First-principles data

Hf3S8Sr2 [C2/m] was studied in HSE, where its calculated lowest direct band-gap energy E_dir equals 2.723 eV. Within HSE, Al2PSb [R3m] (at 2 GPa) is found to have a calculated lowest direct band-gap energy E_dir of 1.264 eV. Within SCAN+rVV10, AgCuHgSe4Si [I-4] (remark: doubtful: the gap is so narrow that the bands may be crossed or inverted) is found to have a calculated lowest direct band-gap energy E_dir of 0.104 eV. Within PBE0, PbSr2 [Fm-3m] is found to have a calculated lowest direct band-gap energy E_dir of 1.495 eV.